[AK13] FeTlO3 (R-3): magnetization M = 0.00 μ_B/atom